DFT results

O₂PbSn (Pmma), gap: HSE06, wavelength: 808, thickness: 500; r²SCAN+rVV10; computed Kane energy of the transition across the least direct gap: 0.56 eV